Simulation summary

crystal  case  method  remark  result
clean Si(001)-2×1, strained by +3.0% in its plane  reaction Si2H6(g) → SiH3* + SiH3* (dissociative adsorption; the two halves go to facing atoms of two dimer rows) at whichever two nearby dimer atoms give the lowest path (bare Si and bare Si), 2.51 nm² cell  r²SCAN+rVV10  not checked against measurements; a bare dimer is flat rather than buckled in some state; on this stretched face a flat dimer may be lower  adsorption energy of the reactant before it reacts (negative values mean binding) -0.62 eV; reaction energy from separated reactants to product -2.53 eV; reaction energy relative to the separated reactants, product at the best site found -2.67 eV
α-cristobalite SiO2(101) with 4.9 single Si-OH groups per nm²  reaction O-Hf(NEtMe)3* + H → O-Hf(NEtMe)2(NMeCHMe)* + H2 (hydrogen abstraction by a radical; following O-H* + Hf(NEtMe)4 → O-Hf(NEtMe)3* + HNEtMe; the grafted Hf is bonded to one O and one OH of the surface), lateral cell area of 1.63 nm²  rev-vdW-DF2//r²SCAN+rVV10  not checked against measurements  adsorption energy of the reactant before it reacts (negative values mean binding) -0.15 eV; reaction energy from separated reactants to separated products -0.71 eV; energy change from the separated reactants to the separated products, at the energetically preferred site found -0.87 eV; E_rxn with the gaseous product still adsorbed, relative to the separated reactants -0.76 eV; E_des of the gaseous product 0.05 eV